First-principles data

compound, space group, system, method, remark, result, observed
Ga2AsBr, R3m, (0001)-plane biaxial strain: -0.5%, DFT (LDA), -, computed band-gap energy 0.95 eV, -
CoRhNi2, Fm-3m, -, DFT-PBEsol, -, formation enthalpy 0.19 eV per atom, -
NbTiVO6, Cm, (001)-plane biaxial strain: -1.5%, DFT-PBE, -, unit cell dimension a 14.30 Å; lattice constant b 2.976 Å; unit-cell parameter c 4.904 Å; crystal density 4.583 g/cm^3; avg. NN distance rNN 1.944 Å; min. O–1NN distance 1.867 Å, -
Sn3GeSi2N8, Pm, (100)-plane biaxial strain: +1%, DFT (LDA), doubtful, hole conductivity effective mass (directional harmonic mean) 1.615 m₀, -
AlGa2LuSe6, R3, -, DFT (r2SCAN), -, formation enthalpy -0.95 eV per atom, -
NbTiSi2, Cmmm, (001)-plane biaxial strain: -1.2%, PBE+SOC, -, DOS near EF (about ±0.2 eV) 0.537 states/eV per atom, -
GeHf2C2Sn, P3m1, -, DFT-PBEsol, -, computed band-gap energy 0.00 eV, -
Al8MoTi3, Amm2, "ε_[100] = -0.75%, uniaxial", DFT-PBEsol, -, volume per atom 15.3 Å³ per atom, -
GaInNAs, P3m1, "under biaxial strain of +1% in the (11-20) plane, other dimensions fixed", DFT (r2SCAN), -, avg. NN distance rNN 2.148 Å; min. As–1NN distance 2.395 Å; distance from As to its farthest first-shell neighbor 2.672 Å, -
Pd2Te2SeS, P3m1, "P3m1 configuration, 50% heteroatomic pairs", DFT (r2SCAN), -, DOS near EF (about ±0.4 eV) 0.389 states/eV per atom, -
Al2Ti, I4/mmm, -, DFT-PBEsol, -, unit cell dimension a 2.864 Å; unit-cell parameter c 11.62 Å; crystal density 3.549 g/cm^3; avg. NN distance rNN 2.779 Å, Al2Ti (I41/amd): density = 3.512 g/cm³ (X-ray density)
In3P2Sb, I-4m2, -, DFT-PBE, -, volume per atom 29.5 Å³ per atom, -